an extra C atom in amorphous Ta50Si20N30, mean over cells, without zero-point energy | RPBE on rescaled r²SCAN geometries (remark: not checked against measurements; a cell of the glass isn't fully settled; the settled glass's own saddles weren't calculated, which makes the barrier unsure; a most stable site has a host atom moved to another place, and a lower one may have been missed; for H in metallic glasses such barriers are mostly above the measured ones; a learned potential made the glass) | activation energy of diffusion 2.48 eV
single Cl atom inserted into amorphous Ta50C25N25, not ZPE-corrected, mean across cells | PBEsol on rescaled r²SCAN geometries (remark: not checked against measurements; a site's energy may be too low, if the glass itself settled; a most stable site has a host atom moved to another place, and a lower one may have been missed; the glass itself settled at a site, which makes this unsure; for H in metallic glasses such barriers are mostly above the measured ones; a learned potential made the glass) | activation energy of diffusion 4.48 eV